Computed values

trigonal Ga4N3P (P3m1, #156), -3% isotropic strain within the (10-10) plane by PBE => lattice constant c 10.87 Å, density 5.514 g/cm³, mean distance to the nearest neighbour 1.984 Å, shortest distance from P to its first shell of neighbours 2.204 Å, longest distance from P to its first shell of neighbours 2.321 Å, strain normal to the (10-10) plane 2.122 %